Simulation summary

r2SCAN+rVV10 predicts that Rh2CuSb (space group Fm-3m) has a formation energy per atom of -0.31 eV/atom.
r2SCAN+rVV10 gives KSe (space group P6_3/mmc) a formation energy per atom of -1.11 eV/atom.
rev-vdW-DF2 gives InSiTe3 (space group R-3) a formation energy per atom of -0.19 eV/atom.
r2SCAN+rVV10 gives Y2BiO2 (space group I4/mmm) a formation energy per atom of -2.99 eV/atom.